{"formula": "Li2Mg3SnP4", "sg": "I-42m", "xc": "r2SCAN meta-GGA", "magnetic moment [Bohr magnetons per atom]": 0.0}
{"formula": "KTaMoO6", "sg": "Cc", "xc": "HSE06 hybrid DFT", "magnetic moment [Bohr magnetons per atom]": 0.0}